DFT results

orthorhombic Pca2₁ HfO2, (001) thin film, +3% epitaxial strain, lowest unconstrained path found for ferroelectric switching of 32 f.u. by HSE06 on r2SCAN+rVV10 geometries (remark: not checked against measurements; the path passes a structure below both polar states; its saddle is one of uniform reversal) => energy barrier to polarisation reversal, ΔEb 0.4 meV per formula unit